| Crystal | Case | Method | Remark | Core-level Si 2p3/2 binding-energy shift (relative to Si bonded to H and 3 N in gaseous SiH(NMe2)3) [eV] |
|---|---|---|---|---|
| amorphous SiO2 with 4.1 OH per nm² | Si atom (in a molecule with no bond to the surface; bonded to H and 3 N) of intact adsorbed SiH(NMe2)3, coverage 0.69 per nm² | HSE06 ΔSCF on r2SCAN+rVV10 geometries | not checked against measurements; one small patch, and a learned potential made the glass; the surface is metastable, as it has a lower form | 0.58 |